ordered CuS₀.₅Te₀.₅ [I4̄2d, no. 122]
functional: PBEsol
lowest optical phonon at the zone centre (negative if imaginary): 55.90 cm⁻¹

CaSrZnN₂ [I4mm, no. 107]
functional: PET-OMat-S (machine-learned potential)
lowest optical phonon at the zone centre (negative if imaginary): 114.4 cm⁻¹
mean lattice thermal conductivity at 300 K: 2.982 W/(m K)
lattice thermal conductivity across the c axis at 300 K: 2.894 W/(m K)
lattice thermal conductivity along the c axis at 300 K: 3.156 W/(m K)
mean lattice thermal conductivity at 300 K with a single isotope of each element: 3.007 W/(m K)

Hg₇S₂Se₃Te₂ [R3m, no. 160]
functional: PET-MAD-S 1.6+D3(BJ) (machine-learned potential)
lowest optical phonon at the zone centre (negative if imaginary): 12.60 cm⁻¹

In₂Ga₂S₃Se [P3m1, no. 156], P = 4.5 GPa
functional: PET-MAD-S 1.6+D3(BJ) (machine-learned potential)
lowest optical phonon at the zone centre (negative if imaginary): 31.27 cm⁻¹